Simulation summary

Within HSE06 + SOC, hole-type charge carriers in Al₂SiO₄F₂ [Pnma, No. 62] is found to have a Seebeck coefficient at 300 K (doping 1e+18 per cm³) of 638 μV/K, a Seebeck coefficient at 300 K (doping 1e+19 per cm³) of 441 μV/K, a Seebeck coefficient at 300 K (doping 1e+20 per cm³) of 247 μV/K and a Seebeck coefficient at 300 K (doping 1e+21 per cm³) of 88 μV/K.
Electron transport in BaO₂ [Cmce, No. 64] was studied in r2SCAN + SOC, where its Seebeck coefficient at 300 K (doping 1e+18 per cm³) equals -700 μV/K, its Seebeck coefficient at 300 K (doping 1e+19 per cm³) equals -502 μV/K, its Seebeck coefficient at 300 K (doping 1e+20 per cm³) equals -309 μV/K and its Seebeck coefficient at 300 K (doping 1e+21 per cm³) equals -137 μV/K.
Within r2SCAN + SOC, electrons in KClO4 [Pnma] is found to have a Seebeck coefficient at 300 K (doping 1e+18 per cm³) of -428 μV/K, a Seebeck coefficient at 300 K (doping 1e+19 per cm³) of -236 μV/K and a Seebeck coefficient at 300 K (doping 1e+20 per cm³) of -81 μV/K.
Hole-type charge carriers in MgGeN₂ [I4̄2d, No. 122] was studied in r2SCAN + SOC, where its Seebeck coefficient at 300 K (doping 1e+18 per cm³) equals 594 μV/K, its Seebeck coefficient at 300 K (doping 1e+19 per cm³) equals 402 μV/K, its Seebeck coefficient at 300 K (doping 1e+20 per cm³) equals 246 μV/K and its Seebeck coefficient at 300 K (doping 1e+21 per cm³) equals 130 μV/K.